Computed values

gas-phase conversion of MoO2F2 to MoO2(NH2NH)F via protonolysis by N2H4 with release of HF | r2SCAN-D4//ωB97X-D3(BJ) (remark: the same calculation in ωB97M-V missed its lab check on activation energies; the saddle lies below the separated products) | ΔH‡ (298 K, singlet path, vs. separated reactants): -4.8 kJ/mol
gas-phase reaction ZrF4 + H2S → ZrF3(SH) + HF | ωB97M(2)//PBE0-D3(BJ) (remark: not checked against measurements; the saddle lies below the separated products; the barrier from the reactants' complex may be much higher) | one-step activation enthalpy at 298 K relative to the separated reactants: 56.2 kJ/mol
the gas-phase reaction (CH3)2NNH2 → CH3NCH2 + NH3 | optB88-vdW//PBE0-D3(BJ) (remark: the same calculation in ωB97M-V missed its lab check on main-group barriers) | activation enthalpy at 298 K (one step): 272.7 kJ/mol
gas-phase reaction HfCp(OtBu)3 → HfCp(OH)(OtBu)2 + Me2C=CH2 | ωB97M-V//PBE0-D3(BJ) (remark: not checked against measurements) | enthalpy of activation at 298 K (one step): 248.2 kJ/mol | ΔG‡ (298 K, 1 bar), one step: 253 kJ/mol | ΔG‡ (500 K, 1 bar), one step: 255 kJ/mol | ΔG‡ (700 K, 1 bar), one step: 258 kJ/mol
gas-phase reaction Zr(OtBu)4 + H2O → Zr(OH)(OtBu)3 + tBuOH | r2SCAN-D4//PBE0-D3(BJ) (remark: not checked against measurements; the saddle lies below the separated products; the reactants first form a complex; the barrier from the reactants' complex may be much higher) | one-step activation enthalpy at 298 K relative to the separated reactants: -21.6 kJ/mol
gas-phase reaction SiH3OH → SiHOH + H2 | rev-vdW-DF2//PBE0-D3(BJ) (remark: the same calculation in ωB97M-V missed its lab check on main-group barriers) | activation enthalpy at 298 K (one step): 235.6 kJ/mol
homogeneous gas reaction in which ZrF4 and SiH2Cl2 swap ligands to yield ZrClF3 and SiH2ClF | PW6B95-D3(BJ)//ωB97X-D3(BJ) (remark: not checked against measurements) | ΔH‡ (298 K, singlet path, vs. separated reactants): 28.1 kJ/mol
gas-phase reaction WCl5 + SiF(OH)(OSiH3)2 → W(OSiF(OSiH3)2)Cl4 + HCl, second reactant: a molecular model of a silanol beside a fluoride; surface modeled: silica | ωB97M-V//ωB97X-D3(BJ) (remark: not checked against measurements; strong spin-orbit coupling is left out) | activation enthalpy at 298 K relative to the separated reactants on the doublet surface: -13.2 kJ/mol
formation of NiHCl(PF3)3 from Ni(PF3)3 and HCl by gas-phase oxidative addition | r2SCAN-D4//ωB97X-D3(BJ) (remark: the same calculation in ωB97M-V missed its lab check on activation energies) | ΔH‡ (298 K, singlet path, vs. separated reactants): -23.4 kJ/mol
homogeneous gas reaction in which MoO2F2 and Si2H6 swap ligands to yield MoH(O)2F and SiH3SiH2F | CCSD(T)//ωB97X-D3(BJ) (remark: not checked against measurements; its basis overbinds saddles with such heavy atoms, so the barrier is probably too low) | ΔH‡ (298 K, singlet path, vs. separated reactants): 62.8 kJ/mol
the gas-phase reaction Nb(NtBu)(NEt2)3 + H2 → Nb(NtBu)H(NEt2)2 + HNEt2 | r2SCAN-D4//PBE0-D3(BJ) (remark: not checked against measurements) | one-step activation enthalpy at 298 K relative to the separated reactants: 100.8 kJ/mol
the gas-phase reaction Ag(NEt2) → AgH + EtN=CHMe | PBE0-D3(BJ) (remark: not checked against measurements) | enthalpy of activation at 298 K (one step): 150.4 kJ/mol | ΔS‡ (298 K, 1 bar), one step: 7 J/(mol K)